Simulation summary

compound	symmetry	case	functional	remark	result
SiC	P6_3mc, #186	polytype 4H, balanced biaxial tensile strain parallel to (10-10), thickness free to relax	PBEsol	not checked against measurements; in r2SCAN an instability sets in before the peak	theoretical strength σth under biaxial loading (first maximum of true stress vs. strain) 45.8 GPa; biaxial engineering strain ε_peak corresponding to the peak stress 18 %
W-on-Hf substitutional defect near the amorphous HfO2/amorphous InGa3Zn2O8 heterointerface	-	z = 0.6 Å into a-HfO2 (z = 0 at interface 2), bonding neighbors: 6 O	HISS	one site in one model; the same calculation in HSE06 missed its lab check	thermodynamic charge-state transition energy (+2/+1) measured from the valence band top of amorphous InGa3Zn2O8 3.09 eV
Mo/o-Hf0.5Zr0.5O2/Mo stack in short circuit ((001)-oriented Pca2_1 film, (110)-oriented metal)	-	8 cation planes thick, ordered alloy, bcc Mo strained to fit the film, abrupt single-domain model, polarization counted from cubic fluorite, with W in place of all the outermost cations and 1 O added for each outermost cation at its top interface, polarized toward the top interface	PBEsol on r2SCAN+rVV10 geometries	not checked against measurements	E⊥ in the film (normal to the film plane, negative if opposing P) -1.4 MV/cm
a-GaZnO (Ga:Zn = 1:1)	-	Zn atom (neighbours O at 1.96, 2.04 and 2.35 Å; H at 1.60 Å; nearest metal Ga at 2.64 Å; 1.6 Å from the defect) at an O vacancy holding one H (charge -1; as H on metal; the missing O was bonded to 1 Ga and 3 Zn; nearest metals Ga at 1.5 Å, Zn at 1.7 Å, Zn at 1.8 Å, Zn at 2.0 Å and Ga at 3.3 Å)	HSE06 ΔSCF on r2SCAN geometries	not checked against measurements; a learned potential made the glass; metals trap two of the electrons, and in HSE06 such forms are almost never as stable as charge +1; without the cell's charged background, about 0.2 eV higher per unit of positive charge	ΔBE(Zn 2p) relative to the Zn mean in the defect-free film 0.53 eV
gas-phase ion-pair formation e⁻ + Hf(OMe)4(OH2) → Hf(OMe)4⁻ + H2O⁺ + e⁻	-	-	r2SCAN-D4//ωB97X-D3(BJ)	not checked against measurements	thermochemical threshold at 0 K 13.41 eV
gas-phase dissociative ionization e⁻ + B(NMe2) → B⁺ + NMe2 + 2 e⁻	-	-	CCSD(T)//ωB97X-D3(BJ)	not checked against measurements	thermochemical threshold at 0 K 13.37 eV
bare W(110) slab	-	reaction [C2H5O]* + MoCl5 → Cl* + [C2H5O]MoCl4 at a full inhibitor layer of ethanol (bound by EtOH → C2H5O* + ½ H2; 6.7 per nm²), 10 Pa gas pressure, 1.48 nm² cell	transition-state theory on optB88-vdW//r2SCAN+rVV10	not checked against measurements; a lower path may exist; each molecule is taken to wait as the bound ion; from a constrained structure, not a true saddle; other bonds change too; the adsorbed precursor is ionized, so this holds only at about one per cell; the separated products may be too high; with estimated vibrations	log10(r_net / s⁻¹) per site at 250 °C, competing reactions neglected -5.9; log10(r_net / s⁻¹) per site at 400 °C, competing reactions neglected -2.1; log10(r_net / s⁻¹) per site at 550 °C, competing reactions neglected -1.3
amorphous In-Ga-Zn-O (In:Ga:Zn = 4:1:1)	-	Zn atom (bonded to 4 O; to 5 O without the defect; 2.74 Å from the defect) at an O vacancy (charge +2; the missing O was bonded to 2 In, 1 Ga and 1 Zn; nearest metals Ga at 2.3 Å, In at 2.3 Å, In at 2.5 Å, Zn at 2.7 Å and In at 3.6 Å)	LAK on r2SCAN geometries	such values missed their lab check; a learned potential made the glass; includes a lasting rearrangement of the glass	⁶⁷Zn C_Q 27.1 MHz